Simulation summary

Compound; System; Theory; Remark; Result
the reaction CH2NCH2* + O* → CH2NCH* + OH* on Cu(111); -; rev-vdW-DF2; -; "breaking C-H bond distance at the TS 1.44 angstrom; hydrogen-oxygen distance in the activated complex (bond being formed) 1.23 angstrom; ν‡ (magnitude of the imaginary frequency, fixed slab) 1465 cm^-1; transition-state net Bader charge of the adsorbate -1.27 e; ZPVE correction to the forward barrier height -0.16 eV"
the gas-phase dissociative electron attachment e⁻ + ZnMe(Me-amd) → ZnMe + Me-amd⁻; Me-amd: N,N'-dimethylacetamidinato; r2SCAN-D4//ωB97X-D3(BJ); not checked against measurements; thermochemical threshold at 0 K 1.89 eV
gaseous SiCl3; name: silicon trichloride; binary-encounter-Bethe (BEB) theory on Hartree-Fock orbitals with an ωB97M-V threshold; not checked against measurements; "Maxwellian EII rate coefficient at kT_e = 2 eV 2.4e-16 m³/s; Maxwellian EII rate coefficient at kT_e = 3 eV 2e-15 m³/s; Maxwellian EII rate coefficient at kT_e = 5 eV 1.4e-14 m³/s; Maxwellian EII rate coefficient at kT_e = 10 eV 8e-14 m³/s"
formation of cyclo[CH₂CH₂CH₂CHCH]* and H* from cyclo[CH₂CH₂CH₂CH₂CH]* on the Ni(111) facet; -; rev-vdW-DF2; -; "breaking C-H bond distance at the TS 1.44 angstrom; ν‡ (magnitude of the imaginary frequency, fixed slab) 774 cm^-1; transition-state net Bader charge of the adsorbate -0.22 e; ZPVE correction to the forward barrier height -0.12 eV"